MgAg2GeTe4 [P1] by TPSS (remark: doubtful: it includes the strain energy of another functional's geometry) => total-energy difference E − E(ordered I-42m) -0.119 meV/atom
Li2HgBr4 [I-4] by LDA (remark: doubtful: it includes the strain energy of another functional's geometry) => total-energy difference E − E(ordered I-42m) -0.184 meV/atom